First-principles data

When TlBi3O4I2 in #38 (gap: HSE06, wavelength: 1550, thickness: 500) is calculated with an independent-particle absorption spectrum with spin-orbit coupling (PBE, with HSE06's shift), the calculated optical absorption edge minus bandgap (with SOC) is 0.40 eV, the polarization anisotropy of the absorption onset with spin-orbit coupling is 0.00 eV, the optical absorption coefficient at 1550 nm including spin-orbit coupling is 0.00 per μm, the maximum theoretical photovoltaic efficiency of a 500 nm thick absorber layer including spin-orbit coupling is 12.5 %, the refractive index n at 1550 nm (with SOC) is 2.70 and the birefringence Δn at 1550 nm including spin-orbit coupling is 0.243.
When PbCO3 in #160 (gap: HSE06, wavelength: 589, thickness: 500) is calculated with an independent-particle absorption spectrum with spin-orbit coupling (PBE, with HSE06's shift), the calculated optical absorption edge minus bandgap (with SOC) is 0.28 eV, the polarization anisotropy of the absorption onset with spin-orbit coupling is 0.02 eV, the optical absorption coefficient at 589 nm including spin-orbit coupling is 0.00 per μm, the maximum theoretical photovoltaic efficiency of a 500 nm thick absorber layer including spin-orbit coupling is 0.0 %, the refractive index n at 589 nm (with SOC) is 2.11 and the birefringence Δn at 589 nm including spin-orbit coupling is 0.308.